Calculated properties

α-cristobalite SiO$_{2}$(101) at 4.9 NH$_{2}$/nm², etch step (*O)2Si(OH)2 + H2O(g) → (*O)Si(OH)3 + *OH (H2O breaking the Si-O back bond; once the site has reacted with 1 H2O), computational cell spanning 1.63 nm² in the surface plane by RPBE//r2SCAN+rVV10 (remark: r2SCAN+rVV10 missed its lab check on barriers; the surface is metastable, as it has a lower form) → E$_{act}$ (adsorbed reactants → TS) 1.43 eV, energy of the transition state with respect to the infinitely separated reactants 1.37 eV, reverse activation energy 0.84 eV